Calculated properties

SnO$_2$:Ta (P42/mnm, 2.08% of Sn sites, [Ta] = 5.7×10²⁰ cm⁻³) (neutral dopants on a regular lattice, r2SCAN cell of the dopant-free crystal, SOC off) was studied in TASK on r²SCAN geometries (remark: not checked against measurements), where its Fermi level position above the conduction band edge of the undoped host in the rigid-band approximation (RBA) at the same electron count equals 0.827 eV and its rigid-band density of states at the Fermi level of the undoped host at the same electron concentration equals 1.2e+21 per eV per cm³.

ZnO in the P63mc structure containing 8.8×10²⁰ indium impurities per cubic centimeter on 2.08% of the zinc lattice positions (neutral dopants on a regular lattice, r2SCAN cell of the dopant-free crystal, SOC off) was studied in TASK on r²SCAN geometries (remark: not checked against measurements), where its Fermi level position above the CBM (pristine host, same electron density, compensating jellium) equals 0.987 eV.

Within DFT-r2SCAN, SnO$_2$:Mo (P42/mnm, 3.12% of Sn sites, [Mo] = 8.6×10²⁰ cm⁻³) (neutral dopants on a regular lattice, r2SCAN cell of the dopant-free crystal, SOC off) (remark: not checked against measurements; dopant states pin the Fermi level, so the carrier count is an estimate) is found to have an E$_F$ relative to the CB edge of 0.285 eV.

Within HSE06 on r²SCAN geometries, Ge:Sb (Fd-3m, 3.12 at.% substitutional, N_Sb = 1.4×10²¹ cm⁻³) (neutral dopants in a periodic supercell, undoped r2SCAN lattice parameters, without SOC, CBM taken at L) (remark: not checked against measurements; the sampled k-points may miss some valleys) is found to have an E$_F$ relative to the CB edge of 0.484 eV.

In2O3 (Ia-3) with Ta on 6.25% of the In sites (1.9×10²¹ cm⁻³) (periodic array of neutral dopants, site beside 6 O, at the undoped r2SCAN lattice, site symmetry 2, no spin-orbit coupling) was studied in HSE06 on r²SCAN geometries (remark: not checked against measurements; another form is close in energy, and other methods may prefer it), where its Fermi level position above the conduction band edge of the undoped host in the rigid-band approximation (RBA) at the same electron count equals 2.359 eV and its rigid-band density of states at the Fermi level of the undoped host at the same electron concentration equals 3.6e+21 per eV per cm³.

Within HSE06 on r²SCAN geometries, hexagonal ZnO (P63mc) with Br substituting for 6.25% of the O atoms (2.6×10²¹ cm⁻³) (neutral dopants on a regular lattice, r2SCAN cell of the dopant-free crystal, SOC off) (remark: not checked against measurements) is found to have a Fermi level position above the conduction band edge of the undoped host in the rigid-band approximation (RBA) at the same electron count of 1.760 eV and a rigid-band density of states at the Fermi level of the undoped host at the same electron concentration of 3.1e+21 per eV per cm³.

Within HSE06 on r²SCAN geometries, Ge-doped InGaZnO$_4$ (R3m, 25% of Zn sites substituted, 3.1×10²¹ cm⁻³) (periodically doped crystal, Ga and Zn segregated by layer, neutral dopants, cell held at the pristine r2SCAN size and shape, no spin-orbit interaction) (remark: not checked against measurements) is found to have a Fermi level position above the conduction band edge of the undoped host in the rigid-band approximation (RBA) at the same electron count of 2.748 eV and a rigid-band density of states at the Fermi level of the undoped host at the same electron concentration of 5.3e+21 per eV per cm³.

Within HSE06 on r²SCAN geometries, hexagonal GaN (P63mc) with O substituting for 2.78% of the N atoms (1.2×10²¹ cm⁻³) (neutral dopants on a regular lattice, r2SCAN cell of the dopant-free crystal, SOC off) (remark: not checked against measurements) is found to have an E$_F$ relative to the CB edge of 1.312 eV.

Hf-doped InGaZnO$_4$ (R3m, 11.1% of In sites substituted, 1.4×10²¹ cm⁻³) (crystalline, separate Ga and Zn layers, periodic dopants (q = 0, site sym. m), undoped r2SCAN cell, w/o SOC) was studied in HSE06 on r²SCAN geometries (remark: not checked against measurements; another form is close in energy, and other methods may prefer it), where its Fermi level position above the conduction band edge of the undoped host in the rigid-band approximation (RBA) at the same electron count equals 1.329 eV and its rigid-band density of states at the Fermi level of the undoped host at the same electron concentration equals 2e+21 per eV per cm³.

fluorine-doped In$_2$O$_3$ (Ia-3) containing 9.5×10²⁰ cm⁻³ of substitutional F_O (2.08% of that sublattice) (neutral dopants on a regular lattice, r2SCAN cell of the dopant-free crystal, SOC off) was studied in HSE06 on r²SCAN geometries (remark: not checked against measurements), where its Fermi level position above the conduction band edge of the undoped host in the rigid-band approximation (RBA) at the same electron count equals 1.201 eV and its rigid-band density of states at the Fermi level of the undoped host at the same electron concentration equals 1.5e+21 per eV per cm³.

InP:Te (F-43m, N_Te = 6.1×10²⁰ cm⁻³, 3.12% of P sites) (neutral dopant repeated periodically, cell clamped at the dopant-free r2SCAN+rVV10 lattice, SO coupling ignored) was studied in DFT-r2SCAN (remark: not checked against measurements), where its Fermi level position above the conduction band edge of the undoped host in the rigid-band approximation (RBA) at the same electron count equals 0.920 eV and its rigid-band density of states at the Fermi level of the undoped host at the same electron concentration equals 3.7e+21 per eV per cm³.

As-substituted Si$_3$Ge (P-4m2, 2.08% of Si atoms replaced, dopant density 7.5×10²⁰ cm⁻³) (ordered alloy, periodic array of neutral dopants, site beside 2 Si and 2 Ge, at the undoped r2SCAN lattice, site symmetry mm2, no spin-orbit coupling) was studied in TASK on r²SCAN geometries (remark: not checked against measurements; another form is close in energy, and other methods may prefer it; the sampled k-points may miss some valleys), where its Fermi level position above the CBM (pristine host, same electron density, compensating jellium) equals 0.466 eV.

Within TASK on r²SCAN geometries, SnO2 (P42/mnm) with Nb on 4.17% of the Sn sites (1.1×10²¹ cm⁻³) (periodic array of neutral dopants, at the undoped r2SCAN lattice, no spin-orbit coupling) (remark: not checked against measurements; dopant states pin the Fermi level, so the carrier count is an estimate) is found to have a Fermi level position above the conduction band edge of the undoped host in the rigid-band approximation (RBA) at the same electron count of 0.275 eV and a rigid-band density of states at the Fermi level of the undoped host at the same electron concentration of 5.3e+20 per eV per cm³.

Y-doped InGaZnO$_4$ (R3m, 25% of Zn sites substituted, 3.1×10²¹ cm⁻³) (periodically doped crystal, Ga and Zn segregated by layer, neutral dopants, cell held at the pristine r2SCAN size and shape, no spin-orbit interaction) was studied in DFT-r2SCAN (remark: not checked against measurements), where its Fermi level position above the CBM (pristine host, same electron density, compensating jellium) equals 1.997 eV.

hexagonal ZnO (P63mc) with Mo substituting for 2.78% of the Zn atoms (1.2×10²¹ cm⁻³) (regular array of uncharged dopant atoms, r2SCAN-optimized cell of the undoped host, site point group 3m, spin-orbit effects omitted) was studied in LAK on r²SCAN geometries (remark: not checked against measurements), where its Fermi level position above the conduction band edge of the undoped host in the rigid-band approximation (RBA) at the same electron count equals 1.645 eV and its rigid-band density of states at the Fermi level of the undoped host at the same electron concentration equals 3.1e+21 per eV per cm³.

InGaZnO4 (R3m) with Sn on 11.1% of the In sites (1.4×10²¹ cm⁻³) (crystal with Ga and Zn in separate layers, periodic array of neutral dopants, at the undoped r2SCAN lattice, no spin-orbit coupling) was studied in LAK on r²SCAN geometries (remark: not checked against measurements), where its Fermi level position above the CBM (pristine host, same electron density, compensating jellium) equals 1.312 eV.

β-Ga$_2$O$_3$:H (C2/m, [H] = 6.3×10²⁰ cm⁻³, on 1.11% of O sites) (ordered array of neutral impurities, 3 nearest-neighbor Ga of which 1 tetrahedral, pure host's r2SCAN lattice, local symmetry C$_s$, spin-orbit coupling neglected) was studied in DFT-r2SCAN (remark: not checked against measurements; another form is close in energy, and other methods may prefer it), where its Fermi level position above the CBM (pristine host, same electron density, compensating jellium) equals 0.840 eV.

SiGe:Bi (F-43m, N_Bi = 7.3×10²⁰ cm⁻³, 3.12% of Si sites) (ordered alloy, neutral dopants in a periodic supercell, undoped r2SCAN lattice parameters, without SOC) was studied in HSE06 on r²SCAN geometries (remark: not checked against measurements), where its Fermi level position above the CBM (pristine host, same electron density, compensating jellium) equals 0.244 eV.

Within LAK on r²SCAN geometries, In2O3 (Ia-3) with Zr on 3.12% of the In sites (9.5×10²⁰ cm⁻³) (periodic array of neutral dopants, site beside 6 O, at the undoped r2SCAN lattice, site symmetry 2, no spin-orbit coupling) (remark: not checked against measurements; another form is close in energy, and other methods may prefer it) is found to have an E$_F$ relative to the CB edge of 1.127 eV.

InAs (F-43m) with Ge on 6.25% of the In sites (1.1×10²¹ cm⁻³) (periodic array of neutral dopants, at the undoped r2SCAN+rVV10 lattice, no spin-orbit coupling) was studied in TASK on r²SCAN geometries (remark: not checked against measurements), where its Fermi level position above the conduction band edge of the undoped host in the rigid-band approximation (RBA) at the same electron count equals 1.391 eV and its rigid-band density of states at the Fermi level of the undoped host at the same electron concentration equals 5.5e+21 per eV per cm³.

Within DFT-r2SCAN, In$_2$O$_3$ (space group Ia-3) with 4.17% of the O atoms replaced by H (1.9×10²¹ cm⁻³) (neutral dopants on a regular lattice, r2SCAN cell of the dopant-free crystal, SOC off) (remark: not checked against measurements; the Fermi level is uncertain) is found to have an E$_F$ relative to the CB edge of 1.196 eV.

Within HSE06 on r²SCAN geometries, SnO$_2$:F (P42/mnm, 1.56% of O sites, [F] = 8.6×10²⁰ cm⁻³) (neutral dopants on a regular lattice, r2SCAN cell of the dopant-free crystal, SOC off) (remark: not checked against measurements) is found to have an E$_F$ relative to the CB edge of 1.146 eV.

Within LAK on r²SCAN geometries, rhombohedral (R3m) InGaZnO$_4$ in which 6.25% of the Zn is replaced by Al ([Al] = 7.7×10²⁰ cm⁻³) (periodically doped crystal, Ga and Zn segregated by layer, neutral dopants, cell held at the pristine r2SCAN size and shape, no spin-orbit interaction) (remark: not checked against measurements) is found to have a Fermi level position above the CBM (pristine host, same electron density, compensating jellium) of 0.973 eV.

hexagonal ZnO (P63mc) with La substituting for 6.25% of the Zn atoms (2.6×10²¹ cm⁻³) (neutral dopants on a regular lattice, r2SCAN cell of the dopant-free crystal, SOC off) was studied in HSE06 on r²SCAN geometries (remark: not checked against measurements; the Fermi level is uncertain), where its E$_F$ relative to the CB edge equals 1.774 eV.